First-principles data

O6SrW2 (space group C2/m, No. 12); DFT-LDA; minimum optical phonon frequency ω_min at the Γ point (imaginary modes negative): 112.2 cm^-1
Rh3Sn (space group Pm-3m); DFT (PBEsol); minimum optical phonon frequency ω_min at the Γ point (imaginary modes negative): 124.6 cm^-1
LaAg8Te6 (space group R-3); r2SCAN meta-GGA; minimum optical phonon frequency ω_min at the Γ point (imaginary modes negative): 19.70 cm^-1
PdSi2Y3Zn3 (space group P-62m, No. 189); PET-OMat-S (machine-learned potential); minimum optical phonon frequency ω_min at the Γ point (imaginary modes negative): 109.0 cm^-1
Sc2V3O8 (space group C2/m); DFT (PBEsol); minimum optical phonon frequency ω_min at the Γ point (imaginary modes negative): 137.8 cm^-1
Pt2Si3Ta (space group Pmc21, No. 26); MACE-MPA-0 (machine-learned potential); minimum optical phonon frequency ω_min at the Γ point (imaginary modes negative): 38.11 cm^-1
BaCuPS4 (space group I-4, No. 82); PET-OMat-S (machine-learned potential); minimum optical phonon frequency ω_min at the Γ point (imaginary modes negative): 37.08 cm^-1
B2CRh2Th (space group I4/mmm, No. 139); MACE-MPA-0 (machine-learned potential); minimum optical phonon frequency ω_min at the Γ point (imaginary modes negative): 77.98 cm^-1
BiGdO4 (space group P21/c, No. 14); DFT (PBEsol); minimum optical phonon frequency ω_min at the Γ point (imaginary modes negative): 63.21 cm^-1
HfPt2S6 (space group R-3, No. 148); PET-OMAD-S+D3(BJ) (machine-learned potential) (remark: doubtful: it relaxed to a cell whose proportions differ from the given one's by over 8%); minimum optical phonon frequency ω_min at the Γ point (imaginary modes negative): -41.86 cm^-1
Cd4FeOSe4 (space group I-4); DFT (PBEsol); minimum optical phonon frequency ω_min at the Γ point (imaginary modes negative): 43.55 cm^-1
Co4Ni3Pd (space group C2/m, No. 12); DFT (PBEsol); minimum optical phonon frequency ω_min at the Γ point (imaginary modes negative): 91.16 cm^-1
CuMgSe4Zn2 (space group I-42m, No. 121); PET-OMat-S (machine-learned potential); minimum optical phonon frequency ω_min at the Γ point (imaginary modes negative): 69.56 cm^-1
BiTeY2 (space group R-3m, No. 166); DFT (PBEsol); minimum optical phonon frequency ω_min at the Γ point (imaginary modes negative): 105.7 cm^-1
IrNb5Rh4 (space group P4/mmm, No. 123); SevenNet-0 (machine-learned potential); minimum optical phonon frequency ω_min at the Γ point (imaginary modes negative): 37.84 cm^-1
Fe5Pd2Pt3 (space group P4/mmm, No. 123); EAM (force field); minimum optical phonon frequency ω_min at the Γ point (imaginary modes negative): 41.51 cm^-1